First-principles data

DFT-HSE06 gives Au at the Ni position (AuNi) (site 3 of 4) in trigonal CoPdNi (P3m1, No. 156) (x_Au = 25%) a D(E) averaged from about 0.4 eV below to about 0.4 eV above E_F of 0.437 states/eV per atom, a spin polarization near the Fermi level of -33.45 %, a total magnetization of the cell of 11.82 μB and a maximum local spin moment of 2.332 μB.
SevenNet-0 (machine-learned potential) gives Cl at the O position (ClO) (site 2 of 2) in orthorhombic K3YB2O6 (Pnnm, No. 58) (1 in every 24 substituted) a ΔE_sub of 2.40 eV.